Simulation summary

Ca2Rh3As (calcium rhodium arsenide) (R-3m) by LDA → E_form -0.71 eV per atom
ScZn2Si (scandium zinc silicide) (P4/mmm) by OFR2 → DOS within ~0.2 eV of E_F 0.262 states/eV per atom, average electron speed at the Fermi level 8.587 10⁵ m/s
Cs2NaAsBr2Cl4 (I4/mmm) by HSE06 → calculated minimum direct band gap 3.844 eV
cubic TiC, uniaxial strain ε = -0.75% along [001] by HSE03 → DOS within ~0.2 eV of E_F 0.104 states/eV per atom, energy difference ΔE with respect to the unstrained lattice 0.853 meV per atom, tension-positive uniaxial stress -3.806 GPa
BaZnF4 (barium zinc fluoride) (Cmcm) by MS-B86bl (remark: doubtful: it includes the strain energy of another functional's geometry) → E_form -2.92 eV per atom
Ga2AlAs3 (gallium aluminum arsenide) (P3m1), (0001) plane strained biaxially by +3.6%, remaining dimensions unchanged by HSE06 (remark: without LO-TO splitting) → highest Γ-point phonon frequency 365 cm⁻¹
Fr3TeSe (P-6) by PBEsol+SOC (remark: doubtful: it includes the strain energy of another functional's geometry) → E_form -0.92 eV per atom
HfSn2S6 (hafnium tin sulfide) (R-3), at a pressure of 1 GPa by r2SCAN+D3(BJ) → volume change -3.250 %